DFT results

r2SCAN+D3(BJ) predicts that a 2D form of ZrSeTe (Cm, No. 8) (2L) has a density of states within about 0.2 eV of the Fermi level of 0.128 states/eV per atom.
mBEEF gives the (010) surface plane of La₃In₂ (Immm, No. 71) (7.4 Å slab) a density of states within about 0.2 eV of the Fermi level of 1.095 states/eV per atom.
HSE06 hybrid DFT gives a (010) film of Mg3Ga2Al (about 7 Å thick ({001} on the underlying tetragonal axes)) a density of states within about 0.2 eV of the Fermi level of 0.358 states/eV per atom.
optB88-vdW gives the (110) surface plane of Au₄Ag₃Al (P4/mmm, No. 123) (4.2 Å slab) (remark: doubtful) a density of states within about 0.2 eV of the Fermi level of 0.372 states/eV per atom.
DFT (PBEsol) predicts that the (110) surface of FeCo4 (I4/m) (13.2 Å film) has a density of states within about 0.2 eV of the Fermi level of 1.151 states/eV per atom, a spin polarisation near the Fermi level of -73.29 % and a largest spin moment on one atom of 2.663 μB.
DFT (PBEsol) gives the (100) surface plane of Ag₄Cu (Cmcm, No. 63) (7.9 Å slab) (remark: doubtful) a density of states within about 0.2 eV of the Fermi level of 0.261 states/eV per atom.
vdW-DF-C09 gives WCr₄ (I4/m, No. 87) a density of states within about 0.2 eV of the Fermi level of 0.686 states/eV per atom.
BLYP predicts that MgAu₂AgAl₂ (P3̄m1, No. 164) has a density of states within about 0.2 eV of the Fermi level of 0.251 states/eV per atom.
r2SCAN+SOC predicts that the (100) surface plane of Rh₃In (Pmmn, No. 59) (9.0 Å slab) has a density of states within about 0.2 eV of the Fermi level of 1.207 states/eV per atom.
rev-vdW-DF2 predicts that the (010) surface plane of Ir₂Al₈Ge (C2/m, No. 12) (21.4 Å slab) has a density of states within about 0.2 eV of the Fermi level of 0.295 states/eV per atom.
r2SCAN meta-GGA gives the (112̄0) surface plane of PtPd₃ (P6̄m2, No. 187) (6.8 Å slab) a density of states within about 0.2 eV of the Fermi level of 1.779 states/eV per atom.
r2SCAN meta-GGA gives the (110) surface plane of Ta₅W₄Pt (P4/mmm, No. 123) (6.9 Å slab) a density of states within about 0.2 eV of the Fermi level of 0.865 states/eV per atom.
AM05 predicts that the (101) surface plane of PtIn₂ (I4/mcm, No. 140) (4.2 Å slab) has a density of states within about 0.2 eV of the Fermi level of 0.626 states/eV per atom.
DFT (PBEsol) predicts that a (001) film of HfCrP (about 8 Å thick, with Nb for the outermost Hf) (remark: doubtful) has a density of states within about 0.2 eV of the Fermi level of 0.837 states/eV per atom, a spin polarisation near the Fermi level of 3.30 % and a largest spin moment on one atom of 1.224 μB.
r2SCAN+D3(BJ)-ATM predicts that Y₃PtZn₃Si₂ (P6̄2m, No. 189) has a density of states within about 0.2 eV of the Fermi level of 0.384 states/eV per atom.
DFT-LDA gives the (001) surface plane of RuPd₂NiGe₂ (P4₂/nmc, No. 137) (6.4 Å slab) (remark: doubtful) a density of states within about 0.2 eV of the Fermi level of 1.256 states/eV per atom.